Q: What does r²SCAN give for As on Ge's site next to Sb on Ge's site in diamond-cubic Ge (space group Fd-3m) (at the measured lattice, charge 0)?
A: The q_Bader(Ge) averaged over 3 atoms 2.7 Å from the defect center is 0.09 e, the q_Bader(Ge) averaged over 3 atoms 3.8 Å from the defect center is -0.03 e, the q_Bader(Ge) averaged over 3 atoms 4.0 Å from the defect center is 0.01 e, the q_Bader(Ge) averaged over 3 atoms 4.3 Å from the defect center is 0.03 e, the q_Bader(Ge) averaged over 3 atoms 5.0 Å from the defect center is 0.01 e and the q_Bader(Ge) averaged over 3 atoms 6.4 Å from the defect center is -0.02 e.

Task: estimate the r²SCAN result for Ge on Os's site at the I2 stacking fault on (0001) in Os (space group P63/mmc).
Answer: germanium Bader net charge at the nearest site to the fault plane 0.33 e, nearest-neighbor distance of Ge on the site nearest the fault plane 2.737 Å, Bader charge of Ge far from the fault 0.39 e, nearest-neighbor distance of Ge far from the fault 2.695 Å and relaxation volume far from the fault 0.7 Å³

Task: estimate the r²SCAN result for substitutional germanium on an ruthenium site in a-Ru50Zr50 (site-averaged) (remark: a learned potential made the glass).
Answer: electrons lost by Ge according to Bader charge analysis -0.97 e, Bader atomic volume of Ge 20.0 Å³, μ(Ge) 0 Bohr magnetons and d_min(Ge–X), X = any neighbouring atom 2.60 Å

Task: estimate the r²SCAN result for substitutional germanium on the yttrium site adjacent to a vacancy on the oxygen sublattice (Ge_Y–V_O) in C-type Y2O3 (charge -3, on the Y site with 6 O at 2.25 to 2.33 Å, atom: Ge with 1 O at 1.94 Å and 2 Y at 2.81 to 2.88 Å, part of the defect).
Answer: QTAIM atomic charge of Ge in the ground state -0.98 e

Q: What does r²SCAN give for substitutional germanium on the aluminum site (Ge_Al) in Mo3Al intermetallic (space group Pm-3n)?
A: The QTAIM atomic charge q(Ge) is -0.67 e, the Ge magnetic moment is 0 Bohr magnetons, the relaxation volume is -0.4 Å³ and the shortest germanium-molybdenum distance is 2.76 Å.

Q: What does r2SCAN on r2SCAN+rVV10 geometries give for a surface Ge atom (bonded to 2 Si and Ge, and to C of the adsorbate; 1.9 Å below the adsorbate-free surface's top heavy atom) beside reacted ZnEt2 (split into C2H5ClZn (with Cl from the slab, on Cl) and C2H5 (on Ge)) on chlorine-passivated Si0.5Ge0.5(100)-2×1 surface (one Cl on each dimer atom) (adsorbate coverage of 0.82 per nm²) (remark: one random arrangement of the alloy; other products may be lower)?
A: The Q_Bader of Ge (ground state) is 0.30 e and the q_Bader(Ge) with the core hole (hole charge included) is -0.26 e.